Calculated properties

[transition-state theory on HSE06-D3(BJ)//r2SCAN+rVV10] amorphous Si3N4 with 4.3×10¹⁴ cm⁻² NH2 and 4.3×10¹⁴ cm⁻² NH, MoO2Cl2 adsorbed on a full inhibitor layer of CF3COOH (bound by CF3COOH + NH2* → C2O2F3* + NH3; 3.4 per nm²), surface cell area 1.16 nm², p = 10 Pa (remark: not checked against measurements; one patch of a glass that a learned potential made; the slab has a lower form; with estimated vibrations): log10(equilibrium coverage) of the molecularly adsorbed species at 400 °C, as a fraction of sites and with reactions neglected = -7.4
[transition-state theory on r2SCAN+rVV10] clean copper (111) surface, RuO4 adsorbed on a full inhibitor layer of trichloro(propyl)silane (bound by Si(nPr)Cl3 → SiC3H7Cl2* + Cl*; 2.0 per nm²), surface cell area 1.48 nm², p = 10 Pa (remark: not checked against measurements; it binds more strongly between the inhibitors; with estimated vibrations): log10(equilibrium coverage) of the molecularly adsorbed species at 250 °C, as a fraction of sites and with reactions neglected = -5.6
[transition-state theory on optB88-vdW//r2SCAN+rVV10] Si0.5Ge0.5(100), with OH on each dimer's Si and H on its Ge, on alternate sides of the row, (dimethylamino)trimethylsilane adsorbed, surface cell area 1.22 nm², p = 10 Pa (remark: not checked against measurements; one random arrangement of the alloy): log10(equilibrium coverage) of the molecularly adsorbed species at 250 °C, as a fraction of sites and with reactions neglected = -5.1
[transition-state theory on r2SCAN+rVV10] OH-terminated amorphous SiO2 (4.1 OH nm⁻²), HfI4 adsorbed on a full inhibitor layer of acetic acid (bound by AcOH + OH* → C2H3O2* + H2O; 3.4 per nm²), surface cell area 1.45 nm², p = 10 Pa (remark: not checked against measurements; one patch of a glass that a learned potential made; the slab has a lower form; with estimated vibrations): log10(equilibrium coverage) of the molecularly adsorbed species at 250 °C, as a fraction of sites and with reactions neglected = -0.2